Computed values

Crystal & Symmetry & Case & Method & Remark & Defect formation energy [eV] & measured \\
\hline
ordered GeS0.5Se1.5 & - & neutral Vac_Se (site 3 of 3) in a sheet, 36-atom cell, from the pure elements & PBE+D3 & doubtful: it includes the strain energy of another functional's geometry & -0.08 & - \\
4H-Ge & P63/mmc & neutral Li interstitial, 32-atom cell, from the pure elements & SevenNet-0 (machine-learned potential) & - & -0.49 & - \\
h-WO3 & P6/mmm, hexagonal & neutral Vac_W, 24-atom cell, W-rich & LDA & doubtful: it includes the strain energy of another functional's geometry & 16.64 & - \\
Y2TaNbO8 & C2 & neutral O vacancy (site 3 of 4), 24-atom cell, from the pure elements & PBE & doubtful: it includes the strain energy of another functional's geometry & 6.28 & - \\
ZrTiS4 & P-3m1 & neutral Zr vacancy, 24-atom cell, from the pure elements & vdW-DF-C09 & - & 8.75 & - \\
In3AsSb2 & Cm, monoclinic & neutral As_Sb, under +2.25% of biaxial strain in the (001) plane, 30-atom cell, from the pure elements & LDA & doubtful: it includes the strain energy of another functional's geometry & -0.08 & - \\
ferroelectric LiTaO3 & - & neutral Vac_Li, 40-atom cell, from the pure elements & PBE & doubtful: it includes the strain energy of another functional's geometry & 5.00 & - \\
GeBi2Te4 & - & neutral Bi vacancy (site 2 of 2) in a sheet, under +1% of biaxial strain in its plane, 28-atom cell, from the pure elements & PBE & doubtful: it includes the strain energy of another functional's geometry & 1.91 & - \\
TaTi2SnSe8 & P2/m, monoclinic & neutral Vac_Se (site 3 of 4), 24-atom cell, from the pure elements & SevenNet-0 (machine-learned potential) & doubtful: it includes the strain energy of another functional's geometry & 1.74 & - \\
Hf3ZrS5Se3 & Pm, monoclinic & neutral Vac_S (site 4 of 5), 36-atom cell, from the pure elements & PBE+D3(BJ) & - & 3.65 & - \\
ordered HgS0.5Se0.5 & P-4m2, tetragonal & neutral Vac_Hg, 32-atom cell, from the pure elements & SCAN & doubtful: it includes the strain energy of another functional's geometry & 1.80 & - \\
hexagonal diamond Si & P63/mmc & neutral Si vacancy, 36-atom cell, from the pure elements & PBEsol & - & 3.28 & Si (Fd-3m): vacancy formation energy 4 eV (single crystal, approximate value, deduced from VH4 complex concentration, quenching of hydrogen-doped samples) \\
Al4P3As & Amm2 & neutral Cu interstitial, 32-atom cell, from the pure elements & revPBE & doubtful: it includes the strain energy of another functional's geometry & 1.94 & - \\
FeNi3B4 & Pm, monoclinic & neutral Vac_Fe, 32-atom cell, from the pure elements & MACE-MPA-0 (machine-learned potential) & - & 1.48 & - \\
LaYAl2O6 & R32 & neutral Y vacancy, 40-atom cell, from the pure elements & PBE & doubtful: it includes the strain energy of another functional's geometry & 11.89 & - \\
ordered W0.5Mo0.5Se2 & P-6m2, hexagonal & neutral Se_W, 24-atom cell, from the pure elements & PBE+D3(BJ) & - & 4.83 & - \\